DFT results

When hexagonal Cs3AgO [P6_3/mmc] is calculated with MACE-MPA-0+D3(BJ) (machine-learned potential), the shear modulus (Hill average) is 9.10 GPa, the Young's modulus (Hill average) is 21.79 GPa, the elastic constant C11 is 22.98 GPa, the elastic constant C12 is 6.73 GPa, the elastic constant C13 is 4.00 GPa and the elastic constant C33 is 33.35 GPa.
When cubic TiGeSi4N8 [F-43m] is calculated with GFN1-xTB (tight binding), the shear modulus (Hill average) is 131.5 GPa, the Young's modulus (Hill average) is 322.9 GPa, the elastic constant C11 is 348.8 GPa, the elastic constant C12 is 122.5 GPa and the elastic constant C44 is 145.4 GPa.